DFT results

r²SCAN gives a Ga atom (bonded to 4 O; 3.30 Å from the defect) at interstitial H (charge -1; as H on metal; nearest metals Zn at 1.7 Å, Ga at 1.8 Å, Ga at 3.0 Å, Zn at 3.3 Å and Ga at 3.3 Å) in a-InGaZnO4 (cooling rate 3 K/ps) (remark: such values missed their lab check; a learned potential made the glass; usually not the lowest form at this charge; includes a lasting rearrangement of the glass) a ⁷¹Ga quadrupolar coupling constant C_Q of 10.4 MHz and a ηQ of 0.85.
PBEsol+SOC + Landauer transport gives the fcc Ir(111) / Rh2Si-terminated MnP-type RhSi(101) junction (bottom-to-top order, commensurate at 12:3 surface unit cells, ≤1.8% strain, close-packed directions aligned) (remark: the same calculation in r2SCAN missed its lab check on sharp joins of pure metals; an idealized interface; may not be converged; sensitive to the cell, as the crystal has few channels) a specific resistance of 5.84 fΩ m², a mean electron reflectance for upward incidence from the lower Ir of 93.6 %, a mean backscattering probability for electrons from the upper RhSi of 40.7 % and a Landauer G/A of 0.1151 ×10¹⁵ S/m².
ωB97M-V/C-PCM//B3LYP-D4 with no outer waters and a literature proton hydration energy gives [Mn(H2O)6]²⁺(aq) ⇌ [Mn(OH)(H2O)5]⁺(aq) + H⁺(aq) (remark: the same calculation in ωB97M-V/SMD missed its lab check) a pKa (25 °C) of 6.8.
optB88-vdW//r2SCAN+rVV10 predicts that MoO2Cl2 adsorbed on a full inhibitor layer of acetic acid (bound by AcOH → C2H3O2* + ½ H2; 7.6 per nm²), less one molecule per cell, on bare ruthenium(0001) (simulation cell cross-section 1.57 nm²) (remark: not checked against measurements; the adsorbed precursor is ionized, so this holds only at about one per cell) has an E_ads of the molecule (negative = bound) of -0.77 eV.
scalar-relativistic r2SCAN predicts that the Zn + Hg system (two neutral atoms in free space) (lowest-energy electronic solution found, interaction potential in units of the bare nucleus–nucleus Coulomb energy) (remark: not checked against measurements) has a Coulomb screening function at an internuclear distance of 0.8 Å of 0.0117, a Coulomb screening function at an internuclear distance of 0.9 Å of 0.00812, a Coulomb screening function at an internuclear distance of 1 Å of 0.00573, a Coulomb screening function at an internuclear distance of 1.1 Å of 0.00406, a Coulomb screening function at an internuclear distance of 1.2 Å of 0.00285 and a Coulomb screening function at an internuclear distance of 1.3 Å of 0.00199.
ωB97M(2)//PBE0-D3(BJ) gives the gas-phase reaction Rh(acac)(cod) → Rh(acac) + cod (acac: acetylacetonato, cod: 1,5-cyclooctadiene) (remark: not checked against measurements; a ground state's spin is unsure) a bond dissociation enthalpy (BDE) at 298 K of 401.9 kJ mol⁻¹.
ωB97M-V//ωB97X-D3(BJ) predicts that the electron-attachment-induced fragmentation of vapor-phase IrHCl2 into IrHCl⁻ and neutral Cl (remark: not checked against measurements) has a minimum energy thermochemically required for the reaction at 0 K of 0.98 eV.
transition-state theory on rev-vdW-DF2//r2SCAN+rVV10 gives the reaction AsH3(g) → AsH2* + H* (dissociative adsorption) at the two atoms of one dimer (bare Si and bare Si) on clean Si(001)-2×1, with one Ga atom in the nearest like top site that isn't bonded to the site (2.36 nm² cell) (remark: r2SCAN+rVV10 missed its lab check on barriers) a log10 of the rate in s⁻¹ per unoccupied site for gas-phase reactant at 1 Torr crossing the barrier at 400 °C of 3.6, a log10 of the rate in s⁻¹ per unoccupied site for gas-phase reactant at 1 Torr crossing the barrier at 600 °C of 3.4, a log10 of the rate in s⁻¹ per unoccupied site for gas-phase reactant at 1 Torr crossing the barrier at 800 °C of 3.3, a log10 of the rate in s⁻¹ per unoccupied site for gas-phase reactant at 1 Torr crossing the barrier at 1000 °C of 3.3, a log k (base 10, s⁻¹) referenced to the adsorbed state, T = 400 °C of 9.2 and a log k (base 10, s⁻¹) referenced to the adsorbed state, T = 600 °C of 10.0.
transition-state theory on CCSD(T)//PBE0-D3(BJ) predicts that the gas-phase reaction SiMe3(NMe2) + HF → SiMe2F(NMe2) + CH4 (remark: not checked against measurements; the barrier from the reactants' complex may be much higher) has a lg(k′/s⁻¹) at 200 °C and 100 Pa coreactant partial pressure, pseudo-first-order of -13.6, a lg(k′/s⁻¹) at 300 °C and 100 Pa coreactant partial pressure, pseudo-first-order of -10.9 and a lg(k′/s⁻¹) at 400 °C and 100 Pa coreactant partial pressure, pseudo-first-order of -9.0.
DD-RSH-CAM gives a zirconium-for-magnesium substitution (Zr_Mg) in ordered Mg0.125Zn0.875Se (space group F-43m) (atomically ordered alloy) (remark: a further charge may be stable) a highest stable charge state of 2 e and a lowest value of q among the stable charge states of 0.00 e.
LAK on r2SCAN geometries predicts that an O atom (bonded to 5 Zn at 1.92 to 2.31 Å) in amorphous ternary oxide containing gallium and zinc in a mole ratio of 1 to 5 (no defects, quench #2) (remark: such values missed their lab check; a learned potential made the glass) has a ¹⁷O C_Q of -1.60 MHz.
HISS + one-dimensional multiphonon theory with HSE06 coupling predicts that the complex formed by a sulfur-for-oxygen substitution and the oxygen vacancy (S_O–V_O) in alpha-quartz silicon(IV) oxide (space group P3_221) (spin state with total moment 1 μB for defect charge +1 and 0 μB for defect charge 0, metastable form of the defect at charge +1) (remark: one charge is never the lowest (negative U); from an extrapolated curve; depends on where the coupling is taken; such values missed their lab check badly, and real capture can be far faster) has a hole capture cross section by direct multiphonon emission at room temperature for the defect in charge state 0 of 1.4e-17 cm².
DD-RSH-CAM gives a silicon-for-zinc substitution (Si_Zn) in zinc-blende ZnSe (space group F-43m) (remark: a further charge may be stable) a highest stable charge state of 2 e and a lowest value of q among the stable charge states of 0.00 e.
r2SCAN+rVV10 gives N dopant on the O site at the 180° (010) domain wall in orthorhombic Pca2_1 ZrO2 (defect with charge -1 at (0.25, 0.25, 0.25) of the nonpolar parent unit cell, 4-coordinate oxygen site, one per 54 Å² of a Pbca-like wall that reverses the tetragonal pattern and keeps the polar layers in register) a shortest N bond length at the most stable site at the domain wall of 2.10 Å, a q_Bader(N) at the most stable domain-wall site of -1.67 e, a shortest N bond length in the preferred domain of 2.10 Å and a Bader atomic charge of N in the domain where it is most stable of -1.68 e.
HSE06 ΔSCF on r2SCAN+rVV10 geometries predicts that a surface O atom (bonded to 2 H and Zn; donating an H bond to O, donating an H bond to S; 0.6 Å above the adsorbate-free surface's top heavy atom) beside reacted EtSH (split into C2H5S (on Zn) and H (on O)) on hydroxylated wurtzite ZnO(0001), with 5.6 bridging OH per nm² (coverage 0.92 per nm²) (remark: its lab check passed, but had no case like this; the slab has an unscreened polarization field; the slab's own field lowers the top's lines by roughly 0.2 eV against the substrate's; other products may be lower) has an O 1s core-level binding energy (CLBE, from the surface's pre-adsorption vacuum level, aligned to one measured peak) of 535.89 eV and an O 1s binding energy shift relative to the substrate peak of 2.78 eV.
r2SCAN+rVV10//rev-vdW-DF2 gives the reaction SiF2I* → SiF2* + I* on Si-terminated tetragonal WSi2(112) (remark: not checked against measurements) a reaction energy with each species adsorbed separately of -0.48 eV.
r2SCAN+rVV10 gives the reaction Si-C + H2O → Si-OH + H-C of one molecule with one Si-C bond in amorphous SiBCN with 8 at.% H (Si28B24N54C8H10 model) (at one 2.01 Å bond picked as typical, with the attacked Si bonded to 2 N and 2 C, and the leaving C to 4 Si at angles of 91°, 115° and 117° to the bond, with the molecule beside it, before it reacts) (remark: the glass is a bond-switching model) a Si···C separation of the attacked centre and the leaving atom of 2.16 Å, an interatomic distance from the attacked Si center to the O of the reacting molecule of 1.77 Å, a distance between the O of the molecule and the transferred H of 0.97 Å and a separation between the departing carbon and the hydrogen being transferred of 2.07 Å.
rev-vdW-DF2//r2SCAN+rVV10 gives the etch step *OH + *OH → *O + H2O(g) (H2O forming from OH and a neighbouring OH; once the site has reacted with 2 HF) on bare alpha-Al2O3(0001) (1.37 nm^2 surface supercell) (remark: not checked against measurements; the initial surface may have a lower form) an energy of reaction with the products at infinite separation of 2.54 eV and a reaction energy to the adsorbed products, before desorption of 1.36 eV.
B2GP-PLYP-D3(BJ)//ωB97X-D3(BJ) predicts that the gas-phase dissociative electron attachment e⁻ + TiCpH → TiH⁻ + Cp (remark: not checked against measurements) has a minimum energy thermochemically required for the reaction at 0 K of 3.87 eV.
optB88-vdW//r2SCAN+rVV10 predicts that the reaction [C8H17S]* + MoCl5 → Cl* + [C8H17S]MoCl4* at a full inhibitor layer of 1-octanethiol (bound by OctSH → C8H17S* + ½ H2; 5.9 per nm²) on bare molybdenum(110) (simulation cell cross-section 1.54 nm²) (remark: not checked against measurements; its electronic state is in doubt) has a reaction energy before product desorption, relative to the separated reactants of -0.56 eV.
ωB97M-V//r2SCAN+rVV10 predicts that the ligand transfer F* + HCl → Cl* + HF, which hands Cl to a top Ga atom (originally bonded to 3 F and 2 O) on fluorinated β-Ga2O3(010), θ(F) = 11.6 nm⁻² (1.37 nm^2 surface supercell) (remark: r2SCAN+rVV10 missed its lab check on barriers; a higher saddle may lie on the way; the saddle covers only a later part of the step; the saddle covers only part of the step; the saddle may be that of another motion; the surface is metastable, as it has a lower form) has an activation energy of the reverse reaction, measured from the adsorbed products of 0.75 eV.
ωB97X-D3(BJ) gives gaseous P(CF3)2⁻ (singlet, anion of: bis(trifluoromethyl)phosphorus) a q_Hirshfeld(P) of -0.37 e and a Hirshfeld charge on each trifluoromethyl ligand of -0.32 e.
r²SCAN gives Ge-substituted Al0.67Sc0.33N in the zinc blende structure, 18.8% of cation sites, charge-balanced by empty cation sites (6.25% of cation sites) (cell and ions relaxed to zero stress, single Al20Sc16Ge9N48 SQS cell) (remark: not checked against measurements) a relative energy with respect to the wurtzite phase of 94.6 meV per formula unit.
PBE0-D3(BJ)//ωB97X-D3(BJ) gives gaseous TaMe⁻ (quartet, anion of: methyltantalum) (remark: the doublet is spin-contaminated, so the true gap may differ much) an electronic energy of the doublet relative to the quartet of 0.51 eV.